CuGaBr4 [I-4], Sn substituting for Ga, 20% Sn / HSE06 (remark: doubtful: two programs disagree under PBEsol) / volume change per atom: 3.291 %
AlPt3Ca2Ge4 [P-4m2], neutral H_i, 30-atom supercell / r2SCAN / displacement d_max of the most displaced host atom: 0.360 Å
HgMgTe2 [C2/c] / HSE06 / calculated maximum gap around the Fermi energy: 2.205 eV / calculated gap between the highest occupied and lowest unoccupied levels: 2.205 eV
Sn2PbGeSeTe3 [Pm] / TASK / calculated band gap: 0.71 eV